{"compound": "triclinic Tl2MgCaBr5Cl", "space_group": "P1", "method": "HSE", "calculated band gap E_g [eV]": 4.72}
{"compound": "SnHgSe2", "space_group": "P63mc", "method": "r²SCAN", "calculated band gap E_g [eV]": 0.44}
{"compound": "monoclinic AlPdTe4", "space_group": "C2/m", "method": "HSE", "electronic DOS in a window of about ±0.2 eV centered on the Fermi energy [states/eV per atom]": 0.348}
{"compound": "tetragonal ZnCdYLa", "space_group": "P4mm", "method": "N12", "remark": "without LO-TO splitting", "highest-frequency Γ mode without LO–TO splitting [cm^-1]": 137}
{"compound": "Ti2AlC", "space_group": "R3m", "method": "SCAN", "atomic volume [Å^3/atom]": 13.8}
{"compound": "orthorhombic Rh3V2", "space_group": "Immm", "system": "at 12 gigapascals", "method": "DFT-LDA", "electronic DOS in a window of about ±0.2 eV centered on the Fermi energy [states/eV per atom]": 1.039}
{"compound": "Mn2PtGe", "space_group": "P4/mmm", "method": "r²SCAN", "lowest zone-center optical phonon frequency (negative if imaginary) [cm^-1]": 100.2}
{"compound": "orthorhombic Ti2ScKO6", "space_group": "Imm2", "method": "GGA-PBEsol", "lowest zone-center optical phonon frequency (negative if imaginary) [cm^-1]": -151.8, "mean clamped-ion dielectric constant": 6.554, "polarization-averaged long-wavelength refractive index": 2.560}
{"compound": "hexagonal AgCu", "space_group": "P-6m2", "method": "DFT-LDA", "B_0 [GPa]": 154}
{"compound": "phi-AgIn2", "space_group": "I4/mcm", "system": "-4.5% biaxial strain in the (110) plane, other dimensions held", "method": "GGA-PBEsol", "calculated band gap E_g [eV]": 0.00, "expt.": "unstrained AgIn2 (C16, I4/mcm): band gap = 0 eV (a metal, no gap)"}
{"compound": "tetragonal CoFe2Mn", "space_group": "I4/mmm", "method": "MACE-MPA-0 (machine-learned potential)", "Voigt–Reuss–Hill shear modulus [GPa]": 72.46, "VRH Young's modulus [GPa]": 177.2, "elastic stiffness constant C11 [GPa]": 150.6, "elastic stiffness constant C12 [GPa]": 100.4, "elastic stiffness constant C13 [GPa]": 72.96, "elastic stiffness constant C33 [GPa]": 166.0}
{"compound": "LiTiPdAl", "space_group": "F-43m", "method": "BEEF-vdW", "elastic stiffness constant C44 [GPa]": 103.3, "VRH Poisson's ratio": 0.251, "v_L (polycrystal) [km/s]": 6.157, "transverse acoustic velocity v_T in polycrystalline form [km/s]": 3.548, "elastic-constant Debye temperature T_D [K]": 478.9}
{"compound": "orthorhombic CdGeAsP", "space_group": "I212121", "method": "SOGGA", "maximum zone-centre vibrational frequency of the computational cell [cm^-1]": 358.5}
{"compound": "tetragonal ZnAgPt2", "space_group": "P4/mmm", "method": "GGA-PBEsol", "atomic volume [Å^3/atom]": 14.8}
{"compound": "orthorhombic Ru10TiTa", "space_group": "Imm2", "method": "r²SCAN", "atomic volume [Å^3/atom]": 14.0}
{"compound": "orthorhombic VK3S2Se2", "space_group": "Cmm2", "method": "RS-DDH", "calculated direct band gap [eV]": 5.047}
{"compound": "Ta5As2P3", "space_group": "P-6m2", "method": "r²SCAN", "atomic volume [Å^3/atom]": 16.4}
{"compound": "LiScAlBiO6", "space_group": "R3", "method": "BEEF-vdW", "B_0 [GPa]": 126}
{"compound": "monoclinic AlIn3PAs3", "space_group": "Cm", "method": "PET-OMat-S (machine-learned potential)", "lowest zone-center optical phonon frequency (negative if imaginary) [cm^-1]": 46.75}
{"compound": "Fe4Al3", "space_group": "I4/mmm", "system": "+3% uniaxial strain along [001]", "method": "DFT-LDA", "electronic DOS in a window of about ±0.2 eV centered on the Fermi energy [states/eV per atom]": 0.739, "spin polarisation in the vicinity of the Fermi level [%]": -14.91, "maximum atom-resolved spin moment [μ_B]": 2.027}
{"compound": "trigonal Sn2ZrS3Se3", "space_group": "P3m1", "method": "r2SCAN+D3(BJ)", "atomic volume [Å^3/atom]": 24.4}
{"compound": "TlGaS2", "space_group": "I4/mcm", "method": "GGA-PBEsol", "remark": "without LO-TO splitting", "highest-frequency Γ mode without LO–TO splitting [cm^-1]": 379}
{"compound": "trigonal TiSTe", "space_group": "P-3m1", "system": "under biaxial strain of -1.5% in the (0001) plane", "method": "rVV10", "lowest zone-center optical phonon frequency (negative if imaginary) [cm^-1]": 32.16}
{"compound": "trigonal IrTeBr", "space_group": "P3m1", "system": "cell parameters taken from IrTeCl", "method": "HSE06+D3(BJ)", "calculated band gap E_g [eV]": 1.38}